DFT results

Co(PF2)(PF3)2 adsorbed on the Al/Co-terminated CoAl(110) surface was studied in rev-vdW-DF2 (remark: the program warned about an electronic state), where its shortest Co-Al distance (adsorbate Co, surface Al) equals 2.36 angstrom, its shortest adsorbate-surface Co-Co bond length equals 2.57 angstrom, its shortest P-Co distance (adsorbate P, surface Co) equals 2.16 angstrom, its shortest P-Al distance (adsorbate P, surface Al) equals 2.66 angstrom, its longest Co-P bond length in the adsorbate equals 2.17 angstrom and its longest F-P bond length in the adsorbate equals 1.65 angstrom.
Within r2SCAN+rVV10, 1T-HfS2 monolayer, free-standing, with adjacent upper-face and lower-face S vacancies at minimum separation and one Rh atom (at its final position after adsorption) (remark: this method missed its lab check) is found to have a magnitude of z relative to the sheet midplane of 1.52 angstrom.
Within CCSD(T)//ωB97X-D3(BJ), the gas-phase electron-impact dissociative ionization e + BOCl2 → BCl2⁺ + O + 2e (remark: not checked against measurements) is found to have a 0 K thermochemical threshold energy of 13.08 eV.
Within GGA-PBEsol, (Mg, Ta)-codoped w-AlN with Mg on 25% and Ta on 12.5% of cation sites ((0001) film, equibiaxial strain +2%, one SQS realization, cell contents Al30Mg12Ta6N48) (remark: the same calculation in r2SCAN+rVV10 missed its lab check) is found to have a kt² of 33.9 %.
atomic Cl adsorbed on Ge(110), with one H on each top Ge atom (coverage 0.74 per nm²) was studied in HSE06-D3//r2SCAN+rVV10 (remark: not checked against measurements; a bond of the surface opens), where its adsorption energy E_ads (negative = exothermic) equals -1.61 eV and its adsorption energy relative to ½ Cl2 equals -0.30 eV.
the Cr + Re system (two neutral atoms in free space) (lowest electronic state found, head-on collision, vs. center-of-mass energy) was studied in scalar-relativistic CCSD(T) (remark: not checked against measurements; lacks spin-orbit coupling, which matters here), where its distance of closest approach at 10 eV equals 1.410 angstrom and its distance of closest approach at 30 eV equals 1.249 angstrom.
the elementary step Mo(acac)2* + O* → Mo(CH3C(O)CC(CH3)O)(acac)* + OH* over Mo(110) (acac: acetylacetonate) was studied in RPBE//rev-vdW-DF2 (remark: this method puts whole depositions too far uphill), where its ΔE of reaction with adsorbates at infinite separation equals 0.33 eV.
Within r2SCAN meta-GGA, H(i) in rutile GeO2 (in the lowest-energy configuration along its migration path) (remark: not checked against measurements) is found to have a V_rel (q = +1, EF = VBM) of 3.1 Å³ and a V_rel (q = +1, EF = CBM) of 11.3 Å³.